Computed values

Hg2 Te3 Zn1 (space group C2, no. 5), uniaxial strain ε = -0.5% along [100] by LDA → mean electron mass 0.23 electron masses
Cu2 In1 O4 Y1 (space group C2/m, no. 12), lattice fixed to that of ScCu2InO4 by PBEsol → mean electron mass 0.53 electron masses